Calculated properties

MnFeCo [P3m1] / MEAM (force field) / bulk modulus: 175 GPa
trigonal Cd6SeS2Te3 [P31m, No. 157] / PW91 (remark: doubtful: it includes the strain energy of another functional's geometry) / formation energy: -0.51 eV per atom